Simulation summary

1. V<sub>4</sub>TlMn<sub>3</sub>O<sub>12</sub> (Im-3): PBE+U largest spin moment on one atom 4.450 μB